WSeTe, sheet, +4.5% biaxial strain in its plane by Stillinger-Weber (force field) -> lowest optical phonon frequency at Γ (imaginary shown as negative) 129.8 cm⁻¹
GaB₃N₂P₂ (Imm2), +1.6% biaxial strain in the (010) plane by MACE-MPA-0+D3(BJ) (machine-learned potential) -> lowest optical phonon frequency at Γ (imaginary shown as negative) -315.2 cm⁻¹
AlY₂InN₄ (P4̄m2) by PET-OMat-S (machine-learned potential) -> lowest optical phonon frequency at Γ (imaginary shown as negative) 101.0 cm⁻¹
ZrNbCN (P4/mmm), +2.4% biaxial strain in the (001) plane by DFT-PBEsol -> lowest optical phonon frequency at Γ (imaginary shown as negative) 190.5 cm⁻¹
Al₂Ga₂InP₅ (R3m) by GFN1-xTB (tight binding) -> lowest optical phonon frequency at Γ (imaginary shown as negative) 42.50 cm⁻¹
SnPbK₂Br₆ (P4/mmm) by DFT-PBE -> lowest optical phonon frequency at Γ (imaginary shown as negative) -52.25 cm⁻¹
Al₂NP (R3m), +0.5% uniaxial strain along [1-100] by PET-OMAD-S (machine-learned potential) -> lowest optical phonon frequency at Γ (imaginary shown as negative) 156.6 cm⁻¹
Ge5Si (P-3m1) by PET-OMAD-S (machine-learned potential) -> lowest optical phonon frequency at Γ (imaginary shown as negative) 40.90 cm⁻¹
W₂GeSiO₈ (Cmm2) by MACE-MPA-0 (machine-learned potential) -> lowest optical phonon frequency at Γ (imaginary shown as negative) 123.7 cm⁻¹
Zr₃VN₄ (Cmmm) by PET-OMat-S (machine-learned potential) -> lowest optical phonon frequency at Γ (imaginary shown as negative) -54.03 cm⁻¹
Zr₂LaKO₆ (P4/mmm) by DFT (r2SCAN) -> lowest optical phonon frequency at Γ (imaginary shown as negative) -71.38 cm⁻¹
rutile zinc fluoride (P4₂/mnm), -1.5% uniaxial strain along [001] by DFT-PBE -> lowest optical phonon frequency at Γ (imaginary shown as negative) 66.59 cm⁻¹, average electronic part of the relative permittivity 2.534, polarization-averaged long-wavelength refractive index 1.592, birefringence n_∥ − n_⊥ relative to the optic axis 0.031 [expt.: unstrained ZnF2 (rutile, P42/mnm): refractive index = 1.497 (single crystal)]